Calculated properties

| Formula | Space group | Case | Method | Remark | Result |
|---|---|---|---|---|---|
| Ru | P63/mmc | W on Ru's site at the I2 stacking fault on (0001) | r2SCAN | this method missed its lab check | change in fault energy per 1% of sites, estimated for a dilute random solid solution -5.2 mJ/m² |
| dried non-crystalline SiO₂ with strained, surface-exposed Si and free OH at an areal density of 1.4 nm⁻² | - | reacted hexafluoroacetylacetone (enol) (split into C5HF6O2 (on Si) and H (on O)), coverage 0.69 per nm² | r2SCAN on r2SCAN+rVV10 geometries | one small patch, and a learned potential made the glass; the surface is metastable, as it has a lower form; other products may be lower | vacuum level (VL) shift due to the adsorbate, referenced to the adsorbate-free surface -0.12 eV |
| aqueous [La(C6H4O2)(H2O)7]⁺ | - | capped square antiprismatic, singlet, ligand bound by 2 phenolic O; ligand, in any protonation state: catecholate | B3LYP-D4/C-PCM with no outer waters | - | shortest bond length from La to the ligand's phenolic O 2.473 Å; longest bond length from La to the ligand's phenolic O 2.512 Å; shortest La–OH2 bond length 2.661 angstrom; longest La–OH2 bond length 2.803 angstrom |
| WC | P-6m2 | dissolved Ag, rich limits set by the pure elements or spontaneous vacancies, ignoring other compounds | r2SCAN | this method missed its lab check | equilibrium activation energy for diffusion by the W vacancy mechanism, relative to its most stable site (W-rich limit) 9.49 eV; equilibrium activation energy Q for diffusion via W vacancies in the C-rich limit, measured from its lowest-energy site 9.03 eV |